Simulation summary

## Ta3W3Au2 [#148], 2/2 superlattice
EAM (force field) results
Voigt–Reuss–Hill shear modulus: 84.91 GPa
VRH Young's modulus: 228.4 GPa
polycrystalline Poisson's ratio ν (Hill average): 0.345
isotropic aggregate V_P: 4.556 km s⁻¹
transverse sound velocity v_t of the polycrystalline aggregate: 2.216 km s⁻¹
θ_D^el: 283.6 K

## MoCrNi [#74]
PET-OMat-S (machine-learned potential) results
Voigt–Reuss–Hill shear modulus: 95.37 GPa
VRH Young's modulus: 252.0 GPa
highest phonon frequency at q = 0 for the cell used in the calculation: 393.2 cm^-1
polycrystalline Poisson's ratio ν (Hill average): 0.321
isotropic aggregate V_P: 6.313 km s⁻¹
transverse sound velocity v_t of the polycrystalline aggregate: 3.239 km s⁻¹

## Ti2TaWMo2Co2 [#25], 1/1 superlattice
MACE-MPA-0 (machine-learned potential) results
Voigt–Reuss–Hill shear modulus: 68.32 GPa
VRH Young's modulus: 183.4 GPa
polycrystalline Poisson's ratio ν (Hill average): 0.343
isotropic aggregate V_P: 5.181 km s⁻¹
transverse sound velocity v_t of the polycrystalline aggregate: 2.535 km s⁻¹
θ_D^el: 343.4 K

## ZrTiNi4 [#65]
EAM (force field) results
remark: doubtful: it relaxed to a cell whose proportions differ from the given one's by over 8%
Voigt–Reuss–Hill shear modulus: 44.41 GPa
VRH Young's modulus: 120.3 GPa
polycrystalline Poisson's ratio ν (Hill average): 0.354
isotropic aggregate V_P: 5.036 km s⁻¹
transverse sound velocity v_t of the polycrystalline aggregate: 2.393 km s⁻¹
θ_D^el: 337.9 K